First-principles data

Mg at the (10-12)[1-210] symmetric tilt grain boundary in hcp Ru, one solute atom per 0.69 nm² by DFT (r2SCAN) (remark: not checked against measurements) => free-surface segregation energy from a substitutional site in bulk Ru (negative if bound) (solute at its most stable site on either fracture surface) -2.33 eV